| compound | case | functional | remark | result |
|---|---|---|---|---|
| gaseous N,N'-diisopropylacetamidine (HiPr-amd) | C atom (bonded to H, N and 2 C; C-N 1.46 Å, C-C 1.52 to 1.53 Å), isolated molecule | r2SCAN ΔSCF on r2SCAN+rVV10 geometries | - | vacuum-referenced C 1s core-level binding energy calibrated against one experimental peak 291.30 eV; C 1s core-level shift with respect to C bound to 4 H atoms in gaseous CH4 0.46 eV; C 1s XPS shift due to initial-state effects, relative to C with 4 bonded H neighbors in CH4 vapor 1.45 eV; final-state relaxation contribution to the C 1s chemical shift from carbon bonded to 4 hydrogen atoms in the free CH4 molecule -0.99 eV |
| InGaZnO4 quenched into the amorphous state at 270 K ps⁻¹ | Zn atom (bonded to 4 O and 1 H; to 6 O without the defect; 1.80 Å from the defect) at interstitial H (charge -1; as H on metal; nearest metals Ga at 1.8 Å, Zn at 1.8 Å, Zn at 2.0 Å, Ga at 2.7 Å and In at 3.5 Å) | DFT-r2SCAN | not checked against measurements; a learned potential made the glass; usually not the lowest form at this charge; without the cell's charged background, about 0.2 eV higher per unit of positive charge; with the core hole its sign may differ | initial-state contribution to the Zn 1s binding energy shift from the average over Zn atoms in the defect-free film 0.06 eV; ΔEB(Zn 1s, initial state) with respect to the same site in the defect-free cell 0.24 eV |